Computed values

Q: What does r2SCAN meta-GGA give for a phosphorus atom occupying an arsenic lattice site (P_As) (4-fold site) in La₂MnIr₄As₃ [P-4m2] (1 out of 9) (remark: not the ground state)?
A: The unit-cell edge length a is 4.205 Å, the c-axis length is 10.40 Å, the average distance from the dopant site to its 4 nearest neighbors is 2.427 Å and the relative variation of the volume per atom is -0.771 %.